DFT results

formula; case; theory; local spin population from Voronoi analysis [electrons]
β-silicon carbide; complex of a carbon-on-silicon antisite defect and an oxygen atom occupying a carbon lattice site (C(Si)–O(C)), 3C polytype, charge +1, spin 1/2, about C3v symmetry, nucleus: Si with 4 C at 1.87 to 1.92 Å, 2.67 Å from the atom with the most spin, mean of 3 alike; PBEsol on HSE06 geometries; 0.023